Computed values

r²SCAN+rVV10 predicts that a structurally rearranged, initially clean (001) face of monoclinic HfO₂ with 5.7 oxygen atoms per square nanometer each replaced by 2 Cl (1.05 nm² surface cell) (remark: a rebuilt layer, which a real surface needn't reach; from a provisional projection) has an average Cl–Hf ICOHP of added Cl bonded to 2 Hf of -3.36 eV and a mean Cl-Hf bond order (ICOBI) for added Cl bonded to 2 Hf of 0.49.